Simulation summary

Task: estimate the HSE06 result for the bismuth-selenium pair ($\mathrm{Bi_{Si}}$–$\mathrm{Se_{Si}}$) in diamond cubic Si (space group Fd$\bar{3}$m) (charge 0, spin 1/2, about C3v symmetry, nucleus: Si with 4 Si at 2.36 Å, 3.66 Å from the atom with the most spin, mean of 6 alike) (remark: probably depends on the cell's size; the isotropic part lacks core polarization).
Answer: principal ²⁹Si hyperfine value (smallest in size) -13.6 MHz, principal ²⁹Si hyperfine value (middle in size) -14.6 MHz and principal ²⁹Si hyperfine value (largest in size) -16.1 MHz

Task: estimate the HSE06 result for the chlorine-phosphorus pair ($\mathrm{Cl_{C}}$–$\mathrm{P_{Si}}$) in 4H-SiC (4H polytype, charge -1, spin 1/2, on the hexagonal site of C and the quasi-cubic site of Si, about C1 symmetry, nucleus: Si with 3 C at 1.83 to 1.84 Å and 1 Cl at 2.41 Å, with the most spin) (remark: the isotropic part lacks core polarization).
Answer: principal ²⁹Si hyperfine value (smallest in size) -48.3 MHz, principal ²⁹Si hyperfine value (middle in size) -48.5 MHz and principal ²⁹Si hyperfine value (largest in size) -170 MHz